r2SCAN predicts that Tb2MnGa6 (space group Fm-3m) has a field gradient Vzz (Tb) of 0.00 ×10²¹ V/m², a field gradient Vzz (Mn) of 0.00 ×10²¹ V/m², a field gradient Vzz (Ga) of -1.37 ×10²¹ V/m², a field gradient's asymmetry (Ga) of 0.00, a quadrupole coupling size (Ga) of 5.65 MHz and a highest NQR line (Ga) of 2.83 MHz.
r2SCAN predicts that La2Rh3 (space group #64) has a field gradient Vzz (La) of -5.66 ×10²¹ V/m², a field gradient's asymmetry (La) of 0.81, a quadrupole coupling size (La) of 28.2 MHz and a highest NQR line (La) of 5.62 MHz.
r2SCAN gives TbZn2 (space group Imma) a field gradient Vzz (Zn) of 4.74 ×10²¹ V/m², a field gradient's asymmetry (Zn) of 0.04, a quadrupole coupling size (Zn) of 14.0 MHz and a highest NQR line (Zn) of 4.19 MHz.
r2SCAN predicts that V6Zn2C (space group #189) has a field gradient Vzz (Zn) of 5.38 ×10²¹ V/m², a field gradient's asymmetry (Zn) of 0.00, a quadrupole coupling size (Zn) of 15.9 MHz, a highest NQR line (Zn) of 4.77 MHz, a field gradient Vzz (C) of -0.45 ×10²¹ V/m² and a field gradient's asymmetry (C) of 0.00.
r2SCAN predicts that ordered Hf1.5Ti0.5CAs (space group #156) has a field gradient Vzz (Ti) of -1.13 ×10²¹ V/m², a field gradient's asymmetry (Ti) of 0.00, a quadrupole coupling size (Ti) of 6.78 MHz and a highest NQR line (Ti) of 1.45 MHz.
r2SCAN predicts that Zr2NbSn (space group #123) has a field gradient Vzz (Zr) of 1.34 ×10²¹ V/m², a field gradient's asymmetry (Zr) of 0.00, a quadrupole coupling size (Zr) of 5.72 MHz, a highest NQR line (Zr) of 1.72 MHz, a field gradient Vzz (Nb) of 7.28 ×10²¹ V/m² and a field gradient's asymmetry (Nb) of 0.00.
r2SCAN predicts that KYbP2O7·2H2O (space group #14) has a field gradient Vzz (K) of -2.92 ×10²¹ V/m², a field gradient's asymmetry (K) of 0.23, a quadrupole coupling size (K) of 4.26 MHz and a highest NQR line (K) of 2.15 MHz.
r2SCAN predicts that MgTiNi2Bi2 (space group #122) has a field gradient Vzz (Bi) of -9.17 ×10²¹ V/m², a field gradient's asymmetry (Bi) of 0.63, a quadrupole coupling size (Bi) of 93.6 MHz and a highest NQR line (Bi) of 15.1 MHz.
r2SCAN+rVV10 predicts that C4H8CdO6 (space group P21/c) has a field gradient Vzz (Cd) of -3.51 ×10²¹ V/m² and a field gradient's asymmetry (Cd) of 0.92.
r2SCAN gives Mg2Ni9P3 (space group #15) a field gradient Vzz (Mg) of -0.52 ×10²¹ V/m², a field gradient's asymmetry (Mg) of 0.91, a quadrupole coupling size (Mg) of 2.51 MHz and a highest NQR line (Mg) of 0.673 MHz.
r2SCAN+rVV10 predicts that TlBiCdSe3 (space group #11) has a field gradient Vzz (Cd) of 3.08 ×10²¹ V/m² and a field gradient's asymmetry (Cd) of 0.24.
r2SCAN+rVV10 gives InP (space group #136) a field gradient Vzz (In) of 5.78 ×10²¹ V/m², a field gradient's asymmetry (In) of 0.12, a quadrupole coupling size (In) of 108 MHz, a highest NQR line (In) of 18.0 MHz, a field gradient Vzz (P) of 0.50 ×10²¹ V/m² and a field gradient's asymmetry (P) of 0.45.
r2SCAN predicts that GdTaSi (space group #129) has a field gradient Vzz (Gd) of -8.04 ×10²¹ V/m², a field gradient's asymmetry (Gd) of 0.00, a quadrupole coupling size (Gd) of 247 MHz, a highest NQR line (Gd) of 124 MHz, a field gradient Vzz (Ta) of 3.37 ×10²¹ V/m² and a field gradient's asymmetry (Ta) of 0.00.
r2SCAN gives InGa5 (space group #123) a field gradient Vzz (In) of 2.72 ×10²¹ V/m², a field gradient's asymmetry (In) of 0.00, a quadrupole coupling size (In) of 50.7 MHz and a highest NQR line (In) of 8.45 MHz.
r2SCAN predicts that alpha-CeAl3 (space group #194) has a field gradient Vzz (Al) of 0.32 ×10²¹ V/m², a field gradient's asymmetry (Al) of 0.60, a quadrupole coupling size (Al) of 1.15 MHz and a highest NQR line (Al) of 0.325 MHz.
r2SCAN+rVV10 predicts that Tl2YInBr6 (space group #146) has a field gradient Vzz (Y) of 0.82 ×10²¹ V/m², a field gradient's asymmetry (Y) of 0.00, a field gradient Vzz (In) of 3.56 ×10²¹ V/m², a field gradient's asymmetry (In) of 0.00, a quadrupole coupling size (In) of 66.4 MHz and a highest NQR line (In) of 11.1 MHz.